Computed values

Within DFT-PBE, Y6Fe3Cu [P-3] (remark: doubtful: it includes the strain energy of another functional's geometry) is found to have an energy of mixing from Y3Cu2 and Y3Fe2 in the P63/m structure of 45.1 meV/atom.